First-principles data

- Ta [Im-3m], randomly placed Ru atoms on Ta sites, 12.0 per 100 lattice sites: PBEsol minimum Ru–Ru nearest-neighbor distance 2.82 Å, closest Ru···Ta contact 2.66 Å, minimum Ta–Ta nearest-neighbor distance 2.69 Å